DFT results

Within PBEsol+U, Mn2GeS4 (I-42m) is found to have a largest spin moment on one atom of 4.345 μB. As measured, Mn2GeS4 (orthorhombic, Pnma) has an ordered moment of 4.7 μB (for Mn, 4.2 K).
Within DFT-LDA, ordered Hf₀.₅Ti₀.₅O₃ (Pm) (remark: doubtful: it includes the strain energy of another functional's geometry) is found to have an energy of formation of -2.68 eV per atom.